crystal  space group  case  theory  remark  result
beta-germanium nitride  -  neutral N monovacancy (site 1 of 2), supercell size: 28 atoms, chemical potential limit: Ge-rich  PBE+D3  doubtful: it includes the strain energy of another functional's geometry  E_f 2.45 eV
ordered Sn0.5Ge0.5O2(001) surface  P-421m  18.3 Å thick film  PBE0@PBE  -  ionization potential 7.61 eV
NiPtSi2(010) surface  Pmc21  5.9 Å thick film  optB88-vdW  -  electronic DOS in a window of about ±0.2 eV centered on the Fermi energy 0.628 states/eV per atom
hafnon (hafnium silicate)  -  (110) face, 4.7 Å thick film  LDA  -  electron affinity χ 4.42 eV
HfZrTaS6  -  neutral S vacancy (next to 1 Hf and 2 Ta) in a sheet, 27-atom cell  PBE  -  separation of the outermost nuclei along the surface normal 3.216 Å; average outward movement of the atoms coordinating the defect site 0.401 Å; greatest distance moved by any host atom 0.460 Å
Li2TaNbO6  R-3  (11-20) surface, 10.4 Å film  PBE  doubtful: the cells may differ in a second way, such as a distortion that only some of them made, so their differences needn't come from the stated change  ionization potential 6.83 eV
InC  P63/mmc  -  WC  -  volume 16.0 Å³ per atom
CoFe2(010) surface  Fmmm  4.0 Å thick film  PBEsol  -  γ_surf 2.69 J/m2
GeBiSb3Te7  P3m1  neutral Te monovacancy (site 6 of 7), pure-element reservoirs, 36-atom supercell  LDA  doubtful: it includes the strain energy of another functional's geometry  E_f 2.13 eV
Ga3P2As  P3m1  Si substituting for P (site 2 of 2), 1 in 8  MS2  -  substitution energy 1.97 eV
CGeSi4  Imm2  -  PET-OMAD-S (machine-learned potential)  -  E_form 0.22 eV atom⁻¹
simple cubic germanium(111) surface  -  6.2 Å thick film  PBEsol  -  calculated band gap 0.00 eV
InY2  P63/mmc  -  PBEsol  -  electronic DOS in a window of about ±0.2 eV centered on the Fermi energy 1.310 states/eV per atom
pyrite-type iridium ditelluride  -  neutral Ir monovacancy, supercell size: 24 atoms  PBE  -  average outward movement of the atoms coordinating the defect site -0.023 Å; greatest distance moved by any host atom 0.089 Å
Sr3VMnO8  R3m  neutral Sr vacancy (site 1 of 3), 26-atom cell, from the pure elements  PBE  doubtful: it includes the strain energy of another functional's geometry  E_f 6.65 eV
ordered SnS0.5Se1.5  Pm  2D sheet, 1L  PBE+D3  -  cleaving energy 0.34 J/m2
HgKAs(11-20) surface  P63/mmc  4.5 Å thick film  PBE+D3  -  ionization potential 2.75 eV
SrCaSn  Pnma  -  PBEsol  -  calculated band gap 0.26 eV
Zn4Cd3MgO8  R-3m  -  SevenNet-l3i5 (machine-learned potential)  -  volume 11.5 Å³ per atom
WGeSi  I4mm  substitutional As impurity at the Ge site, 1 out of 9  PBEsol  -  cell length a 3.257 Å; lattice parameter c 8.034 Å; average distance from the dopant site to its 10 nearest neighbors 2.678 Å; lattice volume change on a per-atom basis 0.267 %
Hf2AgN3(11-20) surface  R-3m  4.9 Å thick film  PBEsol  -  electron affinity χ 3.80 eV
Na2PS3  C2/m  -  r²SCAN+D3(BJ)-ATM  -  calculated maximum gap around the Fermi energy 3.216 eV; calculated ε(lowest unoccupied) − ε(highest occupied) 3.216 eV
SnGe2N4  P21/m  -  PBEsol  doubtful  orientationally averaged effective hole mass (harmonic average) 4.973 m0
SnPbGe2Bi4Te10  P1  -  PET-OMAD-S (machine-learned potential)  -  E_form -0.17 eV atom⁻¹